Computed values

formula, symmetry, theory, result, observed
trigonal Cu₂NpLiP₂, P3̄m1, DFT-r2SCAN, formation enthalpy -0.83 eV per atom, -
FeV2O4, I41/amd, DFT-r2SCAN, ρ 4.99 g cm⁻³; cohesive energy (E_coh) 5.87 eV per atom, "FeV2O4 (spinel, Fd-3m): density = 4.89 g/cm³ (X-ray density)"
tetragonal WOBr₃ (tungsten(V) oxytribromide), P4₂/mnm, r2SCAN+U+rVV10, ρ 5.76 g cm⁻³; E_compound − E_competing phases -35 meV atom⁻¹, WOBr3 (phase not stated): density = 5.87 g/cm³
triclinic PdCuF₆, P1̄, DFT-r2SCAN, V/N 11.9 Å³/atom, -
ZnNi3Al2O8, Cm, r2SCAN+U, formation enthalpy -1.98 eV per atom, -
cubic Na₂Te (disodium telluride), Fm3̄m, r2SCAN+rVV10, formation enthalpy -1.11 eV per atom, formation enthalpy = -349.4 kJ/mol (298 K)
rhombohedral Zn₄NaAs₃, R3̄m, DFT-r2SCAN, modulus of rigidity (G) 30 GPa; modulus of elasticity in tension 75 GPa, -
rhombohedral BaHfB₂O₆, R3̄c, DFT-r2SCAN, calculated Eg 5.41 eV, -